GGA-PBEsol predicts that GaAl6BN8 [P-4m2] (+2% biaxial strain in the (001) plane) has a lowest optical phonon at the zone centre (negative if imaginary) of 201.7 cm⁻¹, a mean lattice thermal conductivity at 300 K of 53.76 W/(m K), a lattice thermal conductivity across the c axis at 300 K of 55.35 W/(m K), a lattice thermal conductivity along the c axis at 300 K of 50.57 W/(m K) and a mean lattice thermal conductivity at 300 K with a single isotope of each element of 54.96 W/(m K).